monolayer of MoS2, then modified (added O: 0.7 per nm²), recoil ejection of SO from the surface, T = 0 K, supercell area 1.40 nm², one trajectory following a 4.398 eV outward normal recoil of the whole SO species, with its S atom 1.47 Å deeper than the topmost atom and 3 S–Mo bonds to the surface
functional: r2SCAN molecular dynamics
backward pull on the SO unit 14 fs into the trajectory: 4.56 eV/Å
backward pull on the SO unit 34.02 fs into the trajectory: 4.09 eV/Å
backward pull on the SO unit 91.02 fs into the trajectory: -0.10 eV/Å
backward pull on the SO unit 151.01 fs into the trajectory: -0.10 eV/Å